First-principles data

bare (111)-oriented rhodium surface, surface Rh atom (bonded to 9 Rh, and to N and Si of the adsorbate; 0.1 Å above the adsorbate-free surface's top heavy atom) beside reacted SiH(NMe2)3 (split into C6H18N3Si (on Rh) and H (on Rh)), coverage 1.01 per nm² | r²SCAN on r²SCAN+rVV10 geometries (remark: other products may be lower) | ground-state Bader charge of Rh: 0.06 e | q_Bader(Rh) with the core hole (hole charge included): -0.05 e
one Rh atom on free-standing monolayer 1H-MoS2 with two S vacancies, one in each face and as close as they can be, at 6% biaxial tension, where it lands | r²SCAN+rVV10 | net atomic charge of Rh from Bader analysis: -0.59 e | Rh magnetic moment (Hirshfeld): 0.07 μB | M_tot: 1 μB | closest Rh–Mo distance: 2.39 Å
added Rh atom in a-HfO2, charge +2, mean over cells' lowest sites | r2SCAN (remark: a learned potential made the glass) | net atomic charge of Rh from Bader analysis: 0.92 e | M_tot: 1 μB